Computed values

According to HSE06//r2SCAN+rVV10, the removal of one surface atom as GeH2(g) on H-passivated Ge(111) slab, one H per top Ge atom, with 1.6 H per square nanometre adsorbed on it (in-plane supercell area: 1.25 nm2) (remark: not checked against measurements; a rebuilt layer, which a real surface needn't reach; an upper bound) has an energy of removal at the most favourable site found, using surface ligands where any are needed of 3.52 eV.
At the RPBE//r2SCAN+rVV10 level, the removal of one surface atom as NH3(g) on β-Si₃N₄(101̄0) (clean starting surface, H(ads) surface density 3.0 nm⁻²) (in-plane supercell area: 1.32 nm2) (remark: not checked against measurements; a rebuilt layer, which a real surface needn't reach; an upper bound) shows an energy of removal at the most favourable site found, using surface ligands where any are needed of 4.29 eV.
At the RPBE//r2SCAN+rVV10 level, the removal of one surface atom as PdBr2(g) on Br adsorbed on clean Pd(111), coverage 7.6 nm⁻² (in-plane supercell area: 0.79 nm2) (remark: not checked against measurements; a rebuilt layer, which a real surface needn't reach; an upper bound; its electronic state is in doubt; r2SCAN+rVV10's magnetism here may be an artefact) shows an energy of removal at the most favourable site found, using surface ligands where any are needed of 0.84 eV.
At the RPBE//r2SCAN+rVV10 level, the removal of one surface atom as AlF3(g) on fluorine-modified α-Al₂O₃(11̄02) (6.6 O/nm² of the bare surface replaced, each by 2 F) (in-plane supercell area: 1.22 nm2) (remark: not checked against measurements; a rebuilt layer, which a real surface needn't reach; an upper bound) shows an energy of removal at the most favourable site found, using surface ligands where any are needed of 2.64 eV.
According to RPBE//r2SCAN+rVV10, the removal of one surface atom as SiCl3(g) on H-terminated 4H-SiC(0001̄) (one H per top C atom) after adsorption of 6.1 HCl per nm² (in-plane supercell area: 0.98 nm2) (remark: not checked against measurements; a rebuilt layer, which a real surface needn't reach; an upper bound; on the hexagonally stacked one of this polytype's two terraces) has an energy of removal at the most favourable site found, using surface ligands where any are needed of 1.32 eV.
At the r2SCAN+rVV10 level, the removal of one surface atom as Rh(g) on initially bare Rh(100), after adsorbing 0.9 Cl per nm² (1.15 nm² cell) (remark: not checked against measurements; an upper bound; its electronic state is in doubt) shows an energy of removal at the most favourable site found, using surface ligands where any are needed of 6.30 eV.
According to rev-vdW-DF2//r2SCAN+rVV10, the removal of one surface atom as TiCl4(g) on initially bare tetragonal SrTiO3(001), TiO2-ended, after adsorbing 5.0 HCl per nm² (1.21 nm² cell) (remark: not checked against measurements; a rebuilt layer, which a real surface needn't reach; an upper bound) has an energy of removal at the most favourable site found, using surface ligands where any are needed of 4.98 eV.
At the rev-vdW-DF2//r2SCAN+rVV10 level, the removal of one surface atom as AlBr(g) on Br adsorbed on clean Al(100), coverage 0.8 nm⁻² (in-plane supercell area: 1.27 nm2) (remark: not checked against measurements; an upper bound) shows an energy of removal at the most favourable site found, using surface ligands where any are needed of 2.03 eV.
At the rev-vdW-DF2//r2SCAN+rVV10 level, the removal of one surface atom as GaCl3(g) on Cl adsorbed on clean GaAs(110), coverage 3.0 nm⁻² (in-plane supercell area: 1.35 nm2) (remark: not checked against measurements; a rebuilt layer, which a real surface needn't reach; an upper bound) shows an energy of removal at the most favourable site found, using surface ligands where any are needed of 3.93 eV.
According to HSE06//r2SCAN+rVV10, the removal of one surface atom as H2O(g) on hydroxylated bixbyite Y2O3(111), with 3.1 bridging OH per nm², after adsorbing 1.0 HF per nm² (1.94 nm² cell) (remark: not checked against measurements; a rebuilt layer, which a real surface needn't reach; an upper bound) has an energy of removal at the most favourable site found, using surface ligands where any are needed of 1.69 eV.
At the RPBE//r2SCAN+rVV10 level, the removal of one surface atom as MoBr4(g) on Br adsorbed on clean Mo(211), coverage 12.4 nm⁻² (in-plane supercell area: 0.97 nm2) (remark: not checked against measurements; a rebuilt layer, which a real surface needn't reach; an upper bound; r2SCAN+rVV10's magnetism here may be an artefact) shows an energy of removal at the most favourable site found, using surface ligands where any are needed of -2.15 eV.
At the RPBE//r2SCAN+rVV10 level, the removal of one surface atom as GaF3(g) on OH/H-terminated GaN(101̄0) (OH on every top Ga, H on every top N) with 4.1 OH nm⁻² exchanged for F (in-plane supercell area: 0.99 nm2) (remark: not checked against measurements; an upper bound) shows an energy of removal at the most favourable site found, using surface ligands where any are needed of 5.10 eV.
At the RPBE//r2SCAN+rVV10 level, the removal of one surface atom as W(g) on initially bare W(110), after adsorbing 4.7 N per nm² (0.85 nm² cell) (remark: not checked against measurements; an upper bound) shows an energy of removal at the most favourable site found, using surface ligands where any are needed of 8.58 eV.
At the rev-vdW-DF2//r2SCAN+rVV10 level, the removal of one surface atom as HfF4(g) on F adsorbed on clean HfN(100), coverage 4.9 nm⁻² (in-plane supercell area: 0.81 nm2) (remark: not checked against measurements; an upper bound; r2SCAN+rVV10's magnetism here may be an artefact) shows an energy of removal at the most favourable site found, using surface ligands where any are needed of 5.41 eV.
At the RPBE//r2SCAN+rVV10 level, the removal of one surface atom as Ir(g) on initially bare Ir(111), after adsorbing 11.8 O per nm² (0.76 nm² cell) (remark: not checked against measurements; a rebuilt layer, which a real surface needn't reach; an upper bound) shows an energy of removal at the most favourable site found, using surface ligands where any are needed of 6.33 eV.
According to rev-vdW-DF2//r2SCAN+rVV10, the removal of one surface atom as Ti(g) on restructured C54 TiSi₂(001) with 23.0 O nm⁻² adsorbed on the initially bare surface (in-plane supercell area: 1.57 nm2) (remark: not checked against measurements; a rebuilt layer, which a real surface needn't reach; an upper bound) has an energy of removal at the most favourable site found, using surface ligands where any are needed of 8.05 eV.